DFT results

| crystal | symmetry | system | functional | remark | ionization potential [eV] |
|---|---|---|---|---|---|
| SbSeCl | P3m1 | sheet, 1 layer | HSE06+D3(BJ) | doubtful | 6.25 |